DFT results

r2SCAN-D4//PBE0-D3(BJ) predicts that the gas-phase reaction Ru(MeCp)(dmpd) → Ru(MeCp) + dmpd (dmpd: 2,4-dimethylpentadienyl) (remark: not checked against measurements) has a bond dissociation enthalpy (BDE) at 298 K of 496.3 kJ mol⁻¹.
r2SCAN-D4//PBE0-D3(BJ) gives the gas-phase reaction ReO3Me → ReO2Me + O (remark: not checked against measurements; a ground state's spin is unsure) a bond dissociation enthalpy (BDE) at 298 K of 671.1 kJ mol⁻¹.
PBE0-D3(BJ) predicts that the gas-phase reaction Li(OMe) → Li + OMe (remark: not checked against measurements) has a bond dissociation enthalpy (BDE) at 298 K of 345.4 kJ mol⁻¹ and a ΔrS(298 K, 1 bar) of 120 J/(mol K).
r2SCAN-D4//PBE0-D3(BJ) predicts that the gas-phase reaction MgCp2(thf) → MgCp2 + THF (thf: tetrahydrofuran) (remark: not checked against measurements) has a bond dissociation enthalpy (BDE) at 298 K of 28.9 kJ mol⁻¹.
r2SCAN-D4//PBE0-D3(BJ) gives the gas-phase reaction SnCl3(NC4H8) → SnCl3 + NC4H8 (NC4H8: pyrrolidino) (remark: not checked against measurements) a bond dissociation enthalpy (BDE) at 298 K of 208.1 kJ mol⁻¹.
r2SCAN-D4//PBE0-D3(BJ) gives the gas-phase reaction SiCl3Br → SiCl3 + Br a bond dissociation enthalpy (BDE) at 298 K of 368.6 kJ mol⁻¹.
ωB97M-V//PBE0-D3(BJ) in PySCF gives the gas-phase reaction TaHF4 → TaHF3 + F a bond dissociation enthalpy (BDE) at 298 K of 580.3 kJ mol⁻¹.
PBE0-D3(BJ) predicts that the gas-phase reaction Hf(NMe2)4(NCMe) → Hf(NMe2)4 + MeCN (NCMe: acetonitrile) (remark: not checked against measurements) has a bond dissociation enthalpy (BDE) at 298 K of 26.1 kJ mol⁻¹ and a ΔrS(298 K, 1 bar) of 147 J/(mol K).
PBE0-D3(BJ) predicts that the gas-phase reaction SiI3 → SiI2 + I has a bond dissociation enthalpy (BDE) at 298 K of 168.2 kJ mol⁻¹ and a ΔrS(298 K, 1 bar) of 126 J/(mol K).
CCSD(T)//PBE0-D3(BJ) gives the gas-phase reaction GeH3(iBu) → GeH3 + iBu a bond dissociation enthalpy (BDE) at 298 K of 317.4 kJ mol⁻¹.
ωB97M-V//PBE0-D3(BJ) predicts that the gas-phase reaction TiCl(NH2)3 → Ti(NH2)3 + Cl has a bond dissociation enthalpy (BDE) at 298 K of 428.4 kJ mol⁻¹, a ΔrG (298 K, 1 bar) of 385 kJ mol⁻¹, a ΔrG (500 K, 1 bar) of 356 kJ mol⁻¹ and a ΔrG (700 K, 1 bar) of 327 kJ mol⁻¹.
ωB97M-V//PBE0-D3(BJ) predicts that the gas-phase reaction CoCl2(thf) → CoCl2 + THF (thf: tetrahydrofuran) (remark: this method missed its lab check) has a bond dissociation enthalpy (BDE) at 298 K of 90.0 kJ mol⁻¹, a ΔrG (298 K, 1 bar) of 49 kJ mol⁻¹, a ΔrG (500 K, 1 bar) of 19 kJ mol⁻¹ and a ΔrG (700 K, 1 bar) of -11 kJ mol⁻¹.
ωB97M(2)//PBE0-D3(BJ) gives the gas-phase reaction TaCl4(O2CH) → TaCl4 + O2CH (remark: not checked against measurements) a bond dissociation enthalpy (BDE) at 298 K of 415.8 kJ mol⁻¹.
r2SCAN-D4//PBE0-D3(BJ) predicts that the gas-phase reaction Co(allyl)(CO)3 → Co(CO)3 + allyl (remark: not checked against measurements) has a bond dissociation enthalpy (BDE) at 298 K of 236.2 kJ mol⁻¹.
ωB97M(2)//PBE0-D3(BJ) gives the gas-phase reaction GeH3(SH) → GeH3 + SH (remark: not checked against measurements) a bond dissociation enthalpy (BDE) at 298 K of 327.5 kJ mol⁻¹.
ωB97M-V//PBE0-D3(BJ) gives the gas-phase reaction Hf(NMe2)(OH)3 → Hf(NMe2)(OH)2 + OH (remark: not checked against measurements) a bond dissociation enthalpy (BDE) at 298 K of 539.3 kJ mol⁻¹, a ΔrG (298 K, 1 bar) of 500 kJ mol⁻¹, a ΔrG (500 K, 1 bar) of 473 kJ mol⁻¹ and a ΔrG (700 K, 1 bar) of 447 kJ mol⁻¹.